3C-SiC, substitutional Zn impurity at the Si site (Zn$_\text{Si}$), 3C polytype, charge 0, spin 1, about C3v symmetry, nucleus: Si with 4 C at 1.87 to 1.90 Å, 1.87 Å from the atom with the most spin, mean of 6 alike | r²SCAN on HSE06 geometries (remark: the isotropic part lacks core polarization) | isotropic ²⁹Si hyperfine coupling a: 8.90 MHz | axial ²⁹Si hyperfine coupling b (A∥ = a + 2b): -0.72 MHz
diamond cubic Si (Fd-3m), Se on Si's site next to interstitial Cl, charge 0, spin 1/2, about Cs symmetry, nucleus: Si with 4 Si at 2.36 to 2.37 Å, 5.84 Å from the atom with the most spin, mean of 2 alike | DFT-HSE06 (remark: probably depends on the cell's size; sensitive to the k-mesh; the isotropic part lacks core polarization) | isotropic ²⁹Si hyperfine coupling a: -21.6 MHz | axial ²⁹Si hyperfine coupling b (A∥ = a + 2b): -0.20 MHz